DFT results

Q: What does transition-state theory on RPBE//r²SCAN+rVV10 give for the etch step (*Ge)2(*GeCl)SiCl → the surface without it + SiCl2(g) (SiCl2 leaving, with its neighbour's Cl; Ge in place of three of the site's Si neighbours) on Si(100) 2×1 with both atoms of every dimer bearing one Cl (1.18 nm² surface cell) (remark: r2SCAN+rVV10 missed its lab check on barriers; for the first to leave a perfect terrace; the products lie above the transition state)?
A: The log10 of the rate constant for crossing the barrier (in s⁻¹) at 25 °C is -42.8, the log10 of the rate constant for crossing the barrier (in s⁻¹) at 250 °C is -18.1 and the log10 of the rate constant for crossing the barrier (in s⁻¹) at 600 °C is -5.0.

Task: estimate the transition-state theory on HSE06-D3(BJ)//r²SCAN+rVV10 with a ωB97M-V cluster correction result for the etch step (*O)2Si(OH)2 + H2O(g) + H2O(g) → (*O)Si(OH)3 + *OH + H2O(g) (H2O breaking the Si-O back bond, with a second H2O as the proton's relay; once the site has reacted with 1 H2O) on amorphous SiO2 with 4.1 OH per nm² (at the Si that starts bonded to O at 1.62, O at 1.63, O at 1.63 and O at 1.64 Å, whose 1.63 Å bond breaks, 1.45 nm² cell) (remark: r2SCAN+rVV10 missed its lab check on barriers; a higher saddle may lie on the way; one patch of a glass that a learned potential made; one site of one small amorphous model; the surface is metastable, as it has a lower form).
Answer: log10(k/s⁻¹) for barrier crossing from the adsorbed state at 25 °C -10.8, log10(k/s⁻¹) for barrier crossing from the adsorbed state at 250 °C -1.6 and log10(k/s⁻¹) for barrier crossing from the adsorbed state at 600 °C 3.2

Q: What does transition-state theory on r²SCAN+rVV10 give for the reaction PH2* → PH* + H* (decomposition of an adsorbed fragment; the group's H moves to a surface Si atom that is two bonds from its site, and its P atom bonds to a surface Si atom that is two bonds from its site) at the two atoms of one dimer (Ge-PH2 and Ge-H) on otherwise bare Si(001)-(2×1) (2.36 nm² surface cell) (remark: this method missed its lab check on barriers; a bare dimer is flat rather than buckled in some state)?
A: The log10 of the rate constant in s⁻¹ at 400 °C is 6.8, the log10 of the rate constant in s⁻¹ at 600 °C is 8.1, the log10 of the rate constant in s⁻¹ at 800 °C is 9.0 and the log10 of the rate constant in s⁻¹ at 1000 °C is 9.6.

Task: estimate the transition-state theory on ωB97M-V//r²SCAN+rVV10 result for the reaction CH3* + H* → CH4(g) (recombinative desorption) at an atom of a step's edge and a top atom bonded to it (Si-CH3 and C-H) on stepped 4H-SiC(000-1) surface with bilayer steps, H-terminated except at the reaction site (2.62 nm² surface cell) (remark: r2SCAN+rVV10 missed its lab check on barriers).
Answer: log10 of the rate constant in s⁻¹ at 1100 °C 0.7, log10 of the rate constant in s⁻¹ at 1350 °C 2.7 and log10 of the rate constant in s⁻¹ at 1600 °C 4.2

Q: What does transition-state theory on r²SCAN+rVV10 give for the reaction NMe2* → MeN=CH2* + H* (ligand's decomposition on a metal; following HNMe2 → NMe2* + H) on clean iridium (111) surface (1.02 nm² surface cell)?
A: The log10 of the rate constant in s⁻¹ at 100 °C is 8.7, the log10 of the rate constant in s⁻¹ at 200 °C is 9.5, the log10 of the rate constant in s⁻¹ at 300 °C is 10.1 and the log10 of the rate constant in s⁻¹ at 400 °C is 10.5.

Task: estimate the transition-state theory on r²SCAN+rVV10 result for the reaction O-H* + O-BCl2* → (O)2BCl* + HCl (later ligand exchange; following O-H* + BCl3 → O-BCl2* + HCl; the grafted B is bonded to one O of the surface) on hydroxylated α-Al2O3(0001) surface (15.3 bridging OH nm⁻²) (1.37 nm² surface cell) (remark: this method missed its lab check on barriers).
Answer: log10 of the rate constant in s⁻¹ at 100 °C 6.4, log10 of the rate constant in s⁻¹ at 200 °C 7.7, log10 of the rate constant in s⁻¹ at 300 °C 8.5 and log10 of the rate constant in s⁻¹ at 400 °C 9.1

Q: What does transition-state theory on RPBE//r²SCAN+rVV10 give for the reaction NH3 → NH2* + H* (dissociative adsorption) on clean molybdenum (110) surface (1.12 nm² surface cell) (remark: r2SCAN+rVV10 missed its lab check on barriers)?
A: The log10(k/s⁻¹) from the adsorbed state at 100 °C is 2.0, the log10(k/s⁻¹) from the adsorbed state at 200 °C is 4.1, the log10(k/s⁻¹) from the adsorbed state at 300 °C is 5.5 and the log10(k/s⁻¹) from the adsorbed state at 400 °C is 6.5.

Q: What does transition-state theory on HSE06-D3(BJ)//r²SCAN+rVV10 give for the reaction O-H* + AlCl3 → O-AlCl2* + HCl (first ligand exchange) on hydroxylated hexagonal La2O3(0001) with a surface OH concentration of 10.0 × 10¹⁴ cm⁻² (1.20 nm² surface cell) (remark: r2SCAN+rVV10 missed its lab check on barriers; the products lie above the transition state; the saddle may be that of another motion)?
A: The log10 k_int (k_int in s⁻¹, from an intermediate) at 100 °C is -4.4, the log10 k_int (k_int in s⁻¹, from an intermediate) at 200 °C is -0.6, the log10 k_int (k_int in s⁻¹, from an intermediate) at 300 °C is 1.9 and the log10 k_int (k_int in s⁻¹, from an intermediate) at 400 °C is 3.7.